Calculated properties

Task: estimate the HSE06+D3(BJ) result for Ti₂Zr₂S₇Se in P3m1, No. 156 (same cell size and shape as Hf₂Zr₂S₇Se).
Answer: threshold energy for strong absorption (10 per micrometer) 1.722 eV, optical reflectance for 589 nm light 34.56 %, refractive index n (λ = 589 nm) 3.745, extinction coefficient at 589 nm 0.613, refractive index n (λ = 193 nm) 1.887 and extinction coefficient at 193 nm 1.771